First-principles data

Task: estimate the MS-B86bl result for Ag1 Al1 Cu2 Ni1 (No. 6) (remark: doubtful: it includes the strain energy of another functional's geometry).
Answer: energy of mixing from NiCu3Al and NiAg3Al in the R3m structure 40.21 meV/atom